Calculated properties

Sb1 Sc4 Te3 (space group I4/mmm) was studied in GGA-PBEsol, where its density of states within about 0.2 eV of the Fermi level equals 0.629 states/eV per atom, its shear modulus (Hill average) equals 34.29 GPa, its Young's modulus (Hill average) equals 88.51 GPa, its elastic constant C11 equals 174.2 GPa, its elastic constant C12 equals 21.19 GPa and its elastic constant C13 equals 19.69 GPa. Within r²SCAN+SOC, the (100) surface of Au6AgIn3 (space group P21/m) (8.2 Å film) is found to have a density of states within about 0.2 eV of the Fermi level of 0.281 states/eV per atom. Within vdW-DF2, the (100) facet of Al1 Cu2 Se2 Te1 (space group Cmc21) (17.7 Å film) is found to have a density of states within about 0.2 eV of the Fermi level of 0.637 states/eV per atom. Within r2SCAN meta-GGA, the (010) surface of LaRh6In5 (space group Cmmm) (20.4 Å film) is found to have a density of states within about 0.2 eV of the Fermi level of 0.464 states/eV per atom. The (10-10) surface of Mg3Y3Pt2Al (space group P-62m) (12.9 Å film) was studied in r2SCAN meta-GGA (remark: doubtful), where its density of states within about 0.2 eV of the Fermi level equals 0.715 states/eV per atom. A slab model of the (001) surface of Co4 Ge6 Sr1 (about 8 Å thick (on the ordered crystal's own axes), with Pb for the outermost Ge) was studied in MGGAC, where its density of states within about 0.2 eV of the Fermi level equals 0.458 states/eV per atom. SrMgAl4 (space group P6/mmm) was studied in r²SCAN+SOC, where its density of states within about 0.2 eV of the Fermi level equals 0.473 states/eV per atom. Ag1 F5 K1 (space group C2/m) was studied in HSE06 hybrid DFT, where its density of states within about 0.2 eV of the Fermi level equals 0.059 states/eV per atom. A (100) film of BaPtGa3 (about 11 Å thick, with In for the outermost Ga) was studied in GGA-PBEsol, where its density of states within about 0.2 eV of the Fermi level equals 0.563 states/eV per atom. Within v2-sregTM, the (100) surface of Ru2CuAl3 (space group P4/nmm) (8.5 Å film) is found to have a density of states within about 0.2 eV of the Fermi level of 0.489 states/eV per atom. Within HSE06 hybrid DFT, the (010) facet of Ti1 Zn6 Zr5 (space group Cmmm) (20.7 Å film) is found to have a density of states within about 0.2 eV of the Fermi level of 0.329 states/eV per atom. The (101) facet of Cu1 Hf1 Ti1 (space group P4/mmm) (11.7 Å film) was studied in HSE06 hybrid DFT, where its density of states within about 0.2 eV of the Fermi level equals 0.535 states/eV per atom. C4 Cr1 Hf2 Ti1 (space group C2/m) was studied in GGA-PBEsol, where its density of states within about 0.2 eV of the Fermi level equals 0.401 states/eV per atom, its spin polarisation near the Fermi level equals 41.87 %, its shear modulus (Hill average) equals 179.7 GPa, its Young's modulus (Hill average) equals 435.4 GPa, its largest spin moment on one atom equals 1.295 μB and its Poisson's ratio (Hill average) equals 0.212. SrFeB (space group P4/nmm) was studied in HSEsol, where its density of states within about 0.2 eV of the Fermi level equals 0.359 states/eV per atom, its spin polarisation near the Fermi level equals 9.79 % and its largest spin moment on one atom equals 1.418 μB. A slab model of the (001) surface of Al1 Sn4 (about 13 Å thick, with Ge for the outermost Sn) was studied in HSE06 hybrid DFT, where its density of states within about 0.2 eV of the Fermi level equals 0.399 states/eV per atom. The (010) facet of C1 Y3 (space group Immm) (9.9 Å film) was studied in HSE06 hybrid DFT, where its density of states within about 0.2 eV of the Fermi level equals 0.648 states/eV per atom.